Simulation summary

According to rev-vdW-DF2, CH3CHC(O)CHCHCCH on the (110) surface of molybdenum has a shortest bond from adsorbate C to surface Mo of 2.19 Å, a shortest bond from adsorbate O to surface Mo of 2.13 Å, a longest C-C bond length within the adsorbate of 1.52 Å and a C-O bond length within the adsorbate of 1.37 Å.